Calculated properties

Within r2SCAN+rVV10, a free-standing (010) film of 6 cation layers cut from brookite (Pbca) TiO2 (indexed on a 9.2 × 5.4 × 5.1 Å cell, bare) (remark: not checked against measurements) is found to have a mean interplanar spacing of cation planes 1 and 2 over both film surfaces, indexed from each surface inwards of 2.692 angstrom, a mean interplanar spacing of cation planes 2 and 3 over both film surfaces, indexed from each surface inwards of 2.720 angstrom and a mean interplanar spacing of cation planes 3 and 4 over both film surfaces, indexed from each surface inwards of 2.719 angstrom.